DFT results

InAlS3 (space group R3c), (0001) in-plane biaxial strain of -1%
functional: HSE06@PBE
theoretical minimum direct band gap: 2.843 eV